Crystal	Space group	Case	Theory	Remark	Result
Ag	Fm-3m	substitutional rhodium impurity (RhAg), supercell, N_sites = 108	r2SCAN	-	local magnetic moment on Rh 0.00 Bohr magnetons
interstitial Rh in amorphous Ti₃₇Al₂₇C₃₆	-	largest interstitial voids as initial sites, relaxed, arithmetic mean over sites	r2SCAN	a learned potential made the glass	magnetic moment of Rh at rest 0.0 Bohr magnetons; nearest-neighbor distance of Rh in the relaxed structure 2.16 angstrom